DFT (r2SCAN) gives substitutional W on the B site in cubic boron monophosphide (charge +1, 2 unpaired electrons) a diagonal element of the isotropic on-site force-constant matrix of W of 27.0 eV/Å². DFT (PBEsol) predicts that a W interstitial defect in 4H-carborundum [P6₃mc, No. 186] (4H polytype, neutral) (remark: from a small supercell, whose images affect the defect strongly; the force constants are rough) has an on-site spring constant k_min of tungsten in the most compliant direction of 26.4 eV/Å², a W self-force constant in the principal direction of intermediate stiffness of 50.3 eV/Å² and a maximum principal value of the onsite force-constant tensor Φ_ii of the tungsten atom of 50.3 eV/Å². DFT (PBEsol) gives W on Ge's site in zinc-blende GeSi [F-43m] (ordered model, neutral, 2 unpaired electrons) (remark: from a small supercell, whose images affect the defect strongly) a diagonal element of the isotropic on-site force-constant matrix of W of 16.4 eV/Å². DFT (PBEsol) gives a substitutional W atom in diamond-cubic germanium [Fd3̄m, No. 227] (neutral, 2 unpaired electrons) (remark: from a small supercell, whose images affect the defect strongly; the host's gap nearly or wholly closes in this functional) a diagonal element of the isotropic on-site force-constant matrix of W of 15.8 eV/Å².